Calculated properties

Crystal  Case  Method  Remark  Activation energy from the adsorbed state [eV]  E(TS) − E(separated reactants) [eV]  Reverse activation barrier Ea,r with respect to the adsorbed products [eV]  Overall activation energy (maximum energy increase from any state to any later state, including desorption) [eV]
α-cristobalite SiO₂(101) surface with 4.9 single silanol groups/nm²  reaction O-Ge(OEt)3* + Te(SiMe3)2 → O-Ge(OEt)2(Te(SiMe3))* + SiMe3(OEt) (ligand swap with a co-reactant; following O-H* + Ge(OEt)4 → O-Ge(OEt)3* + EtOH; the grafted Ge is bonded to one O of the surface), slab area 1.63 nm² per cell  HSE06-D3(BJ)//r²SCAN+rVV10 with a ωB97M-V cluster correction  not checked against measurements  1.57  0.80  2.30  1.57